H-covered Si(001)-(2×1) with rebonded SB step edges, apart from the reacting sites, reaction SiH2Cl* + H* → SiH2* + HCl(g) (elimination from an adsorbed fragment; the group's Cl leaves with the other site's H, and its Si atom bonds to that site) at two neighbouring rebonded atoms at a step's foot (Si-SiH2Cl and Si-H), 4.73 nm² cell / r²SCAN+rVV10 (remark: not checked against measurements) / energy change of reaction, final state = separated products 2.09 eV / energy change of reaction up to the adsorbed products 1.88 eV / energy required to desorb the gaseous product 0.21 eV
the reaction W(C2H5)Cl4* → WCl4* + C2H5* on W(110) / optB88-vdW//rev-vdW-DF2 (remark: this method puts whole depositions too far uphill) / ΔE_rxn (species adsorbed separately) -0.50 eV
cleavage of fluorine from surface-bound AlH(CH3)2F, with AlH(CH3)2 and F both staying adsorbed, on Al3Ta(110) terminated by aluminum / r²SCAN+rVV10//rev-vdW-DF2 (remark: this method puts whole depositions too far uphill) / ΔE_rxn (species adsorbed separately) 0.13 eV
fluorinated α-Al2O3 (0001) surface with an F coverage of 15.3 nm⁻², ligand transfer F* + GeCl4 → Cl* + GeFCl3, which hands Cl to a top Al atom (originally bonded to 3 O and 3 F), 1.37 nm² cell / HSE06-D3(BJ)//r²SCAN+rVV10 (remark: not checked against measurements; a surface atom is also pulled from its site) / energy of the adsorbed product state with respect to the separated reactants 2.14 eV